La2AlWN5 (P4/nmm) was studied in DFT (r2SCAN), where its volume per atom equals 14.8 A^3/atom.